Simulation summary

Q: What does r²SCAN give for Mg2LaAg2 in I4/mmm?
A: The bulk resistivity at room temperature is 18.8 μΩ·cm.

Q: What does GGA-PBEsol give for D019 Ti₃In in P6₃/mmc, No. 194?
A: The bulk resistivity at room temperature is 69.5 μΩ·cm.

Task: estimate the GGA-PBEsol result for Ru₃CuAl₂ in P3m1, No. 156.
Answer: bulk resistivity at room temperature 50.1 μΩ·cm

Q: What does GGA-PBEsol give for LaCoIn₅ in P4/mmm, No. 123?
A: The bulk resistivity at room temperature is 13.8 μΩ·cm.

Task: estimate the GGA-PBEsol result for CaNi₂Si in P6₃/mmc, No. 194.
Answer: bulk resistivity at room temperature 11.1 μΩ·cm

Q: What does r²SCAN give for MgHfIrRh in F4̄3m, No. 216?
A: The bulk resistivity at room temperature is 9.1 μΩ·cm.

Task: estimate the r²SCAN result for Ta₃Mo in Fm3̄m, No. 225.
Answer: bulk resistivity at room temperature 10.9 μΩ·cm

Task: estimate the GGA-PBEsol result for NbVW in P3m1.
Answer: bulk resistivity at room temperature 13.6 μΩ·cm